Simulation summary

1. hydroxylated monoclinic ZrO2(-111), with 4.5 bridging OH per nm², C atom (bonded to 2 F and C, and to O of the surface) of intact adsorbed hexafluorobutadiene, coverage 0.75 per nm²: r²SCAN ΔSCF on r²SCAN+rVV10 geometries (remark: not checked against measurements) core-level C 1s binding-energy shift (relative to C bonded to 2 F and C in gaseous C4F6) -0.55 eV, initial-state part of the C 1s shift (relative to C bonded to 2 F and C in gaseous C4F6) 0.47 eV, final-state (screening) part of the C 1s shift (relative to C bonded to 2 F and C in gaseous C4F6) -1.02 eV
2. am-Al₂O₃ with a surface OH concentration of 7.2 per nm², C atom (in a molecule with no bond to the surface; bonded to 3 H and Hf; one of 2 alike) of intact adsorbed HfCp2Me2, adsorbate coverage of 0.90 per nm²: HSE06 ΔSCF on r²SCAN+rVV10 geometries (remark: not checked against measurements; one small patch, and a learned potential made the glass; the surface is metastable, as it has a lower form) core-level C 1s binding-energy shift (relative to C bonded to 3 H and Hf in gaseous HfCp2Me2) -0.62 eV